Simulation summary

amorphous Si2N2O with 1.7 NH2, 3.4 OH and 3.4 NH per nm², after adsorbing 5.1 HF per nm², 1.18 nm² cell by r²SCAN+rVV10 (remark: a rebuilt layer, which a real surface needn't reach; from a provisional projection; one patch of a glass that a learned potential made; the starting surface has a lower form) → mean ICOHP of the intact back bonds to N, O before the modification (surface Si bonded to 1 F of the added atoms) -8.61 eV, mean ICOHP of the intact back bonds to N, O after the modification (surface Si bonded to 1 F of the added atoms) -8.98 eV